First-principles data

| Crystal | Symmetry | Case | Theory | Result |
|---|---|---|---|---|
| V₂NAs | P6₃/mmc, hexagonal | - | hybrid DFT (HSE06) | computed energy band gap 0.00 eV |
| ScPtSn | - | slab cut parallel to the (110) plane, about 9 Å thick | DFT (r2SCAN) | N(E) within ~0.2 eV of EF 0.666 states/eV per atom |
| Y2TeS | P63/mmc | - | DFT (r2SCAN) | cell parameter a 4.056 Å; cell length c 13.98 Å |
| Au₅Ag₂ | C2/c, monoclinic | - | DFT-PBEsol | N(E) within ~0.4 eV of EF 0.281 states/eV per atom |
| FrK₂Ag₃Bi₂ | R-3m, rhombohedral | - | PET-MAD-S 1.6 (machine-learned potential) | heat of formation -0.33 eV atom⁻¹ |
| TlHfS2F | P21/m | (010) surface, 12.7 Å film | hybrid DFT (HSE06) | ionization energy 6.09 eV |
| YIrGe | Pnma, orthorhombic | (110) face, 7.2 Å film | DFT-PBEsol | computed energy band gap 0.00 eV |
| Fe₂Co | P-6m2, hexagonal | point defect Ni_Co, 25% Ni | DFT-PBEsol | DOS spin polarization near EF 8.10 %; maximum spin magnetic moment on a single atom 1.948 μB |